DFT results

Compound & Method & Si-C distance in the transition state (breaking bond) [Å] & Magnitude of the transition state's imaginary frequency (rigid slab) [cm-1] & Net Bader charge on the adsorbate in the transition state [e] & Zero-point correction to the forward barrier [eV] \\
\hline
cyclo[CH(SiI)CHCHCHCH]* → C5H5* + SiI* on the Si-terminated PtSi(011) surface (b < a < c) & rev-vdW-DF2 & 3.29 & 61 & -0.24 & -0.04 \\